Simulation summary

With r2SCAN+U, we obtain for Cs<sub>2</sub>V<sub>2</sub>O(PO<sub>4</sub>)<sub>2</sub> [P-1] an electron mass 9° off the [110] direction of 2.2 m0 and an electron mass 14° off the [1−10] direction of 8.9 m0. Calculations on Pt<sub>12</sub>GaSn<sub>3</sub> [P4/mmm] with r2SCAN meta-GGA yield an ε<sub>1</sub> at 633 nm of 11 and an imaginary permittivity ε″ at 633 nm of 45. With r2SCAN meta-GGA, we obtain for Sc<sub>7</sub>GeS<sub>5</sub> [Cmcm] a C<sub>11</sub> of 168 GPa, a C<sub>12</sub> of 75.7 GPa, a C<sub>13</sub> of 57.6 GPa, a C<sub>22</sub> of 150 GPa, a C<sub>23</sub> of 70.0 GPa and a C<sub>33</sub> of 175 GPa. With r2SCAN+rVV10, we obtain for La<sub>8</sub>As<sub>3</sub>NS<sub>3</sub> [R-3m] a shortest La–N bond length of 2.68 Å, a shortest La–S bond length of 2.96 Å and a shortest La–As bond length of 2.99 Å.